Computed values

- adsorbate-free Ni(111), surface Ni atom (bonded to H and 9 Ni, and to N of the adsorbate; 0.2 Å above the adsorbate-free surface's top heavy atom) beside the adsorbed product of the step NH3 → NH2* + H* (NH3 dissociates at a bond to H), surface concentration Γ = 1.20 nm⁻²: PBEsol ΔSCF on r2SCAN+rVV10 geometries (remark: the product may have lower forms; about the mean of a spin-split line) Ni 2p3/2 relative binding energy (substrate line set to zero) 0.14 eV
- clean (010)-oriented NiSi surface (Pnma convention, b shorter than a and c), surface Ni atom (bonded to 4 Si, and to Ti of the adsorbate; 0.1 Å below the adsorbate-free surface's top heavy atom) beside intact adsorbed Ti(OMe)4, surface concentration Γ = 0.89 nm⁻²: RPBE ΔSCF on r2SCAN+rVV10 geometries (remark: its lab check passed, but had no case like this; the thin slab distorts; the surface is metastable, as it has a lower form; partly dissociated, with a bond stretched by over 18%) Ni 2p3/2 relative binding energy (substrate line set to zero) -0.25 eV